clean Si(100)-p(2×2) (buckled dimers) + 0.8 HCl/nm², recoil ejection of SiCl from the surface, recoil group: whole SiCl, direction: outward normal, Si-Si bonds to surface: 3, depth of group's Si below highest atom: 1.94 Å, cell: 1.18 nm², temperature: 0 K | HSE06 on r2SCAN geometries (remark: the same calculation in r2SCAN missed its lab check on differences between elements' cohesive energies) | energy to remove a neutral SiCl fragment to infinity without any relaxation: 6.42 eV